First-principles data

Tl9Pd13 in #164, neutral vacancy on the Tl sublattice (site 2 of 3), 44-atom cell, Tl-rich by PBEsol (remark: doubtful) -> energy of formation 1.94 eV
(110) Cu2AgPt surface in #123, 7.9 Å film by HSE06 (remark: doubtful) -> work function φ 4.63 eV
TaW3 in Immm by HISS -> computed band gap 0.00 eV
SrHfO3 in Cmcm, Ir substituting for Sr (4-fold site), 1 in 8 by r2SCAN -> net spin magnetic moment per cell 3 μ_B
Ga2CuAsTe2 in #119 by HSE06 -> computed E_g (direct) 0.926 eV
TiBr2I in #40 by optPBE-vdW -> computed band gap 0.00 eV
α-MoB2, K-on-Mo substitution, 1 in 8 by HSE03 -> mean density of states in a window of roughly ±0.4 eV centred on E_F 0.355 states/eV per atom
Tl2ScRbCl6 in #146 by DD-r²SCANH -> computed largest spacing between adjacent energy levels near the Fermi level 6.257 eV, computed gap between the highest occupied and lowest unoccupied levels 6.257 eV
YScC3N6 in Cm by PBEsol -> heat of formation -0.81 eV/atom
(001) CaBaSb surface in #129, 17.6 Å film by HSE12s -> work function φ 2.24 eV
ZnBa2PAs in #11 by AM05 (remark: doubtful: it includes the strain energy of another functional's geometry) -> heat of formation -0.85 eV/atom
Sr4Mg2Bi3P in Cm by LDA -> effective mass of electrons 0.07 m0